A two-dimensional (2D) nanosheet of ZrMoSe₂Te₂ [Pm, No. 6] (1 layer) was studied in r2SCAN+rVV10, where its DOS within ~0.2 eV of E_F equals 0.498 states/eV per atom. Within DFT-PBEsol, the La(Sr) defect in cubic perovskite strontium titanium oxide (1 in 8) is found to have a computed maximum gap around the Fermi energy of 2.064 eV and a computed energy of the lowest unoccupied state relative to the highest occupied state of 0.000 eV. Experiment gives undoped SrTiO3 (cubic perovskite, Pm-3m) a band gap of 3.2 eV. The (112̄0) face of CaGa₂As₂ [R3̄m, No. 166] (8.1 Å film) was studied in MACE-MPA-0 (machine-learned potential), where its surface formation energy equals 0.65 J/m^2. ordered W₀.₂₅Mo₀.₇₅S₂ [P6̄m2, No. 187] was studied in SevenNet-0+D3(BJ) (machine-learned potential), where its elastic stiffness coefficient c44 equals 15.20 GPa.